Calculated properties

When interstitial Na in C (Fd-3m) (charge -1) is calculated with DFT (PBEsol) (remark: from a small supercell, whose images affect the defect strongly), the on-site force constant of Na (softest direction) is 31.8 eV/Å², the on-site force constant of Na (intermediate direction) is 37.6 eV/Å² and the on-site force constant of Na (stiffest direction) is 74.5 eV/Å².